At the PBEsol level, Br6 Cs1 Ge1 Sc1 (P312) (at a pressure of 1 GPa) (remark: without LO-TO splitting) shows a highest zone-center phonon of 261 cm⁻¹.
According to r2SCAN, stannite Cu2HgGeS4 (I-42m) (under uniaxial strain of -1.5% in the [110] direction) (remark: without LO-TO splitting) has a highest zone-center phonon of 376 cm⁻¹.
According to r2SCAN, As1 Be2 P3 Sn2 (C2) (-1.2% (001) biaxial strain) (remark: without LO-TO splitting) has a highest zone-center phonon of 585 cm⁻¹.
At the PBEsol level, LaYSnSe (R3m) (remark: without LO-TO splitting) shows a highest zone-center phonon of 174 cm⁻¹.
According to PBEsol, Mg1 S2 Te2 Zn3 (R3m) (remark: without LO-TO splitting) has a highest zone-center phonon of 328 cm⁻¹.
According to r2SCAN+D4, the magnesium bismuth oxide MgBiO3 (R-3) (remark: without LO-TO splitting) has a highest zone-center phonon of 594 cm⁻¹.
At the PET-MAD-S 1.6 (machine-learned potential) level, N2 Pb1 Si1 (I-42d) (remark: without LO-TO splitting) shows a highest zone-center phonon of 975 cm⁻¹.
According to HISS, Au2Cu2InSn (I4mm) (remark: without LO-TO splitting) has a highest zone-center phonon of 175 cm⁻¹.
At the r2SCAN level, the scandium gold selenide ScAuSe2 (R3m) (remark: without LO-TO splitting) shows a highest zone-center phonon of 279 cm⁻¹.
According to PBEsol, the Au-Pd compound Au3Pd2 (I4/mmm) (remark: without LO-TO splitting) has a highest zone-center phonon of 189 cm⁻¹.
At the PBEsol level, Pb2ZnS3 (Immm) (remark: without LO-TO splitting) shows a highest zone-center phonon of 256 cm⁻¹.
At the WC level, the Pd-In compound Pd3In (Pm-3m) (under uniaxial strain of +0.8% in the [110] direction) (remark: without LO-TO splitting) shows a highest zone-center phonon of 207 cm⁻¹.
At the HSE06 level, the silver selenide Ag4Se3 (I41/amd) (remark: without LO-TO splitting) shows a highest zone-center phonon of 242 cm⁻¹.
According to r2SCAN, SrCaO2 (P4/mmm) (remark: without LO-TO splitting) has a highest zone-center phonon of 386 cm⁻¹.
According to PET-OMat-S (machine-learned potential), stannite-type Cu2ZnGeSe4 (remark: without LO-TO splitting) has a highest zone-center phonon of 250 cm⁻¹.
According to HSEsol, the Pd-Ni-Sn compound PdNiSn4 (P4/mmm) (at a pressure of 4 GPa) (remark: without LO-TO splitting) has a highest zone-center phonon of 198 cm⁻¹.
At the r2SCAN level, Hf2ZrAlC4 (Pmmm) (remark: without LO-TO splitting) shows a highest zone-center phonon of 700 cm⁻¹.
At the r2SCAN level, Pb2 Se1 Sn2 Te3 (R3m) (-0.5% (0001) biaxial strain) (remark: without LO-TO splitting) shows a highest zone-center phonon of 141 cm⁻¹.
At the PBEsol level, the magnesium mercury zinc telluride Mg2HgZn2Te5 (R3m) (+6.75% shear deformation between [0001] and [11-20]) (remark: without LO-TO splitting) shows a highest zone-center phonon of 279 cm⁻¹.
At the PBEsol level, BaSr2ZnSi2O8 (P-3m1) (-1.5% biaxial strain in the (11-20) plane) (remark: without LO-TO splitting) shows a highest zone-center phonon of 1013 cm⁻¹.
At the HSE06 level, SrPbFeBiO6 (F-43m) (remark: not the ground state; doubtful; without LO-TO splitting) shows a highest zone-center phonon of 754 cm⁻¹.
According to PBEsol, the Fe-Ga compound FeGa (Pm-3m) (remark: without LO-TO splitting) has a highest zone-center phonon of 266 cm⁻¹.
According to PBEsol, As1 N1 O1 Th2 (P3m1) (+1% (0001) biaxial strain) (remark: without LO-TO splitting) has a highest zone-center phonon of 487 cm⁻¹.
At the r2SCAN+rVV10 level, As2 Ge2 Te5 (P-3m1) (-2.4% (10-10) biaxial strain) (remark: without LO-TO splitting) shows a highest zone-center phonon of 196 cm⁻¹.